Simulation summary

amorphous SiO2 with 4.1 OH per nm², band of the O-H stretch of weakly hydrogen-bonded OH bonded to Si (one mode per cell) at the reacting site before the step O-H* + O-Ru(C5H5)* → (O)2Ru* + CpH (earlier: RuCp2 binds at O-H and loses Cp as CpH), 1.5 nm² cell / GGA-PBEsol (remark: such values missed their lab check in r2SCAN+rVV10; one small patch, and a learned potential made the glass) / harmonic vibrational wavenumber ν̃ 3616 cm⁻¹